{"compound": "Ca2MgAu3Al4", "space_group": "C222", "system": "In substituting for Al (site 1 of 3), 1 in 12", "method": "r2SCAN meta-GGA", "lattice constant a [Å]": 6.104, "lattice constant b [Å]": 6.098, "lattice constant c [Å]": 11.20, "mean distance from the doped site to its 4 nearest neighbours [Å]": 2.732, "change in volume per atom [%]": 1.483}
{"compound": "Pb3CdSnTe5", "space_group": "Cm", "method": "HSE06 hybrid DFT", "lattice constant a [Å]": 7.836, "lattice constant b [Å]": 4.525, "lattice constant c [Å]": 18.62, "density [g/cm³]": 7.573, "mean distance to the nearest neighbour [Å]": 3.172, "β of the conventional cell [°]": 98.07}
{"compound": "CN", "space_group": "Pnnm", "system": "Ga on the C site, on 1 of 32 sublattice sites", "method": "HSE06 hybrid DFT", "lattice constant a [Å]": 3.958, "lattice constant b [Å]": 5.320, "lattice constant c [Å]": 2.382, "mean distance from the doped site to its 4 nearest neighbours [Å]": 1.778, "change in volume per atom [%]": 3.395}
{"compound": "tau-manganese aluminum", "system": "Nb on the Al site, x_Nb = 25%", "method": "r2SCAN meta-GGA", "lattice constant a [Å]": 3.088, "lattice constant c [Å]": 3.088, "mean distance from the doped site to its 12 nearest neighbours [Å]": 2.812, "change in volume per atom [%]": 9.963}
{"compound": "BaSr3Sb2O", "space_group": "I4mm", "method": "r2SCAN meta-GGA", "lattice constant a [Å]": 5.021, "lattice constant c [Å]": 17.83, "density [g/cm³]": 4.874, "mean distance to the nearest neighbour [Å]": 2.921, "shortest distance between two atoms [Å]": 2.524}
{"compound": "HfZr3N4", "space_group": "P4/mmm", "system": "P substituting for N (next to 6 Zr), 1 in 16", "method": "r2SCAN meta-GGA", "lattice constant a [Å]": 3.268, "lattice constant c [Å]": 9.248, "mean distance from the doped site to its 6 nearest neighbours [Å]": 2.438, "change in volume per atom [%]": 3.370}
{"compound": "Pb4SSe3", "space_group": "Cmmm", "method": "r2SCAN meta-GGA", "lattice constant a [Å]": 8.666, "lattice constant b [Å]": 12.26, "lattice constant c [Å]": 4.333}
{"compound": "CaPdNiAl5", "space_group": "Imm2", "method": "r2SCAN meta-GGA", "lattice constant a [Å]": 3.960, "lattice constant b [Å]": 7.254, "lattice constant c [Å]": 9.697}
{"compound": "α-copper(II) orthovanadate", "system": "Fe on the Cu site (5-fold site), on 1 of 6 sublattice sites", "method": "r2SCAN meta-GGA", "lattice constant a [Å]": 5.153, "lattice constant b [Å]": 5.317, "lattice constant c [Å]": 6.561, "mean distance from the doped site to its 5 nearest neighbours [Å]": 1.963, "change in volume per atom [%]": 0.041}
{"compound": "GaAlS3", "space_group": "R32", "system": "Se on the S site (site 1 of 2), on 1 of 24 sublattice sites", "method": "HSE06 hybrid DFT", "lattice constant a [Å]": 6.102, "lattice constant c [Å]": 16.51, "mean distance from the doped site to its 4 nearest neighbours [Å]": 2.508, "change in volume per atom [%]": 0.760}
{"compound": "Ca5Ir3O12", "space_group": "P-62m", "system": "Cl on the O site (4-fold site), on 1 of 24 sublattice sites", "method": "r2SCAN meta-GGA", "lattice constant a [Å]": 9.434, "lattice constant c [Å]": 3.209, "mean distance from the doped site to its 2 nearest neighbours [Å]": 2.390, "change in volume per atom [%]": 2.391}
{"compound": "V2Ru3In", "space_group": "P4/mmm", "method": "DFT (PBEsol)", "lattice constant a [Å]": 2.985, "lattice constant c [Å]": 9.564}